{"formula": "NaNiPdO4", "sg": "Imma", "xc": "HSE06", "calculated minimum direct band gap [eV]": 2.10}